formula	symmetry	system	method	remark	result
tetragonal PbTiO3	P4mm	P on O's site, on the 1b site with 1 Ti neighbours at a mean 1.76 Å	HSE06 hybrid DFT	not checked against measurements	lowest stable net charge -1 e
hydrogen-terminated silicon (111) with one Si-H bond per top-layer atom	-	etch step (*Si)Si(OH)3 + H2O(g) + NH3(g) → *SiH + NH3(g) + Si(OH)4(g) (H2O breaking the last Si-Si back bond, with NH3 as the proton's relay; once the site has reacted with 2 H2O), periodic slab with a lateral area of 1.15 nm²	HSE06-D3(BJ)//r²SCAN+rVV10 with a CCSD(T) cluster correction	r2SCAN+rVV10 missed its lab check on barriers; a higher saddle may lie on the way; may include the relief of strain in an etched pit	reverse activation energy relative to the adsorbed products 2.05 eV
the reaction CH3CN* + O* → CH2CN* + OH* on Mo(110)	-	-	RPBE//rev-vdW-DF2	not checked against measurements	reaction energy with each species adsorbed separately 1.52 eV
NO adsorbate on the Al/Ni-terminated NiAl(110) facet	-	-	detailed balance with unit sticking on rev-vdW-DF2	this method missed its lab check on binding energies	log10(k_des/s⁻¹) at 200 °C -4.4; log10(k_des/s⁻¹) at 300 °C -0.8; log10(k_des/s⁻¹) at 400 °C 1.8